Computed values

Q: What does PBE+U give for MoCr₃O₈ (P2/m)?
A: The magnetic moment per atom is 0.6 μB/atom.